The point defect Pb_Cd in cubic cadmium(II) telluride (in the q = 0 charge state) was studied in r²SCAN (remark: such values missed their lab check, which had only other elements), where its initial-state E_B(defective) − E_B(pristine) for Te 3d, averaged over 4 atoms 3.1 Å from the defect center equals -0.15 eV, its initial-state E_B(defective) − E_B(pristine) for Cd 3d, averaged over 11 atoms 4.7 Å from the defect center equals 0.00 eV and its initial-state E_B(defective) − E_B(pristine) for Te 3d, averaged over 4 atoms 5.4 Å from the defect center equals 0.03 eV.